DFT results

LDA run on SrSiAs2, (110) surface slab, ~10 Å thick, indexed on the ordered crystal's axes finished: EA = 3.39 eV
r2SCAN run on tetragonal VMnAl2 in P4/mmm, neutral He in an interstitial position, periodic cell with 32 atoms (remark: doubtful) finished: largest host-atom relaxation distance = 0.215 Å
PBEsol run on MnBiSe2Br in Pnma, (001) surface, 12.7 Å film (remark: not the ground state) finished: specific surface energy = 0.38 J/m2
PBEsol run on Au5Ag2In6Sb2 in P1, neutral Au vacancy (site 4 of 5), 30-atom cell finished: electronic DOS in a window of about ±0.4 eV centered on the Fermi energy = 0.335 states/eV per atom
r²SCAN+D4 run on Au2Zn3 in Fdd2, (100) surface, 4.6 Å film finished: electronic DOS in a window of about ±0.2 eV centered on the Fermi energy = 0.357 states/eV per atom
r2SCAN run on SrPd4In in F-43m, neutral Sr-on-In antisite, 24-atom cell finished: mean outward displacement of first-shell atoms from the defect site = 0.050 Å, largest host-atom relaxation distance = 0.051 Å
HSE06 run on Fe3AlSi2 in P4/mmm, (110) surface, 3.9 Å film finished: workfunction = 4.45 eV
r²SCAN+SOC run on tetragonal HfPd9Sn2 in P4/mmm finished: electronic DOS in a window of about ±0.4 eV centered on the Fermi energy = 0.231 states/eV per atom
HSE06 run on rhombohedral Mg4Pd3Au (11-20) surface in R-3m, film thickness 4.5 Å (remark: doubtful: it includes the strain energy of another functional's geometry) finished: specific surface energy = 1.03 J/m2
MS-PBEl run on Hf3Ti3AlIn in Pmm2 (remark: doubtful: it includes the strain energy of another functional's geometry) finished: ΔH_mix relative to Hf3Ti3Al2 (Pmm2) and Hf3Ti3In2 (Pmm2) = 10.47 meV atom⁻¹
r2SCAN run on hexagonal Ti3Co2Cu3 (10-10) surface in P-62m, film thickness 11.2 Å finished: workfunction = 3.92 eV
PBEsol run on tetragonal AuSn4 in I41/a finished: electronic DOS in a window of about ±0.2 eV centered on the Fermi energy = 0.490 states/eV per atom